Simulation summary

Compound, Case, Method, Remark, l = 0 component of the spin population in the atom's PAW augmentation sphere [electrons]
amorphous InGaZnO4 quenched at 270 K/ps, "H atom (neighbours Ga at 1.62 Å (which has 3 O), In at 2.14 Å (4 O); nearest O at 2.78 and 2.81 Å) at an O vacancy holding one H (charge 0; as H on metal; the missing O was bonded to 2 In and 1 Ga; nearest metals Ga at 1.7 Å, In at 2.3 Å, In at 3.3 Å, Ga at 3.5 Å and Zn at 3.7 Å)", LAK on r²SCAN geometries, a learned potential made the glass; this form is never the stable one in HSE06, 0.004